DFT results

| Formula | System | Method | Remark | Result |
|---|---|---|---|---|
| amorphous Al<sub>2</sub>O<sub>3</sub> with 7.2×10¹⁴ OH/cm² | reaction C3H9OSi* + H* → C3H10OSi at a full inhibitor layer of (dimethylamino)trimethylsilane (bound by SiMe3(NMe2) + H* → SiC3H9* + C2H7N; 2.7 per nm²), 1.11 nm² periodic slab model | transition-state theory on r²SCAN+rVV10 | this method missed its lab check on layers' densities and losses; one patch of a glass that a learned potential made; the slab has a lower form | forward activation energy from the Arrhenius equation at 250 °C 0.48 eV; base-10 logarithm of the forward frequency factor in s⁻¹ at 250 °C 12.9; log10 of the forward rate coefficient in s⁻¹ at 250 °C 8.3; log10(k<sub>rev</sub>/s⁻¹) at 250 °C 12.8; Arrhenius activation energy of the gaseous product's desorption step, 250 °C 1.06 eV; log10 of the pre-exponential of the product desorption step in s⁻¹ at 250 °C 19.1 |
| β-Si3N4(0001) with 6.0 OH and 6.0 NH per nm² | reaction C4H12NOSi* + H* → C4H13NOSi at a full inhibitor layer of bis(dimethylamino)dimethylsilane (bound by SiMe2(NMe2)2 + H* → SiC4H12N* + C2H7N; 2.0 per nm²), 1.50 nm² cell | transition-state theory on r²SCAN+rVV10 | this method missed its lab check on layers' densities and losses; the products lie above the transition state; the slab has a lower form | forward activation energy from the Arrhenius equation at 250 °C 2.63 eV; base-10 logarithm of the forward frequency factor in s⁻¹ at 250 °C 11.2; log10 of the forward rate coefficient in s⁻¹ at 250 °C -14.2 |
| amorphous SiO<sub>2</sub> with 4.1×10¹⁴ OH/cm² | reaction C7H18NO2Si* + H* → C3H9N + C4H10O2Si* at a full inhibitor layer of (3-aminopropyl)triethoxysilane (bound by APTES + H* → SiC7H18NO2* + C2H6O; 1.4 per nm²), 1.45 nm² periodic slab model | transition-state theory on r²SCAN+rVV10 | this method missed its lab check on layers' densities and losses; a higher saddle may lie on the way; one patch of a glass that a learned potential made; the saddle covers only part of the step; the slab has a lower form | forward activation energy from the Arrhenius equation at 250 °C 2.45 eV; base-10 logarithm of the forward frequency factor in s⁻¹ at 250 °C 14.1; log10 of the forward rate coefficient in s⁻¹ at 250 °C -9.5; log10(k<sub>rev</sub>/s⁻¹) at 250 °C -4.9 |
| amorphous HfO<sub>2</sub> with 6.7×10¹⁴ OH/cm² | reaction CH3O3S* + H* → MeSO3H at a full inhibitor layer of methanesulfonic acid (bound by MeSO3H + OH* → CH3SO3* + H2O; 4.2 per nm²), 1.19 nm² periodic slab model | transition-state theory on optB88-vdW//r²SCAN+rVV10 | r2SCAN+rVV10 missed its lab check on layers' densities and losses; a higher saddle may lie on the way; one patch of a glass that a learned potential made | forward activation energy from the Arrhenius equation at 250 °C 1.14 eV; log10 of the forward rate coefficient in s⁻¹ at 250 °C 3.1 |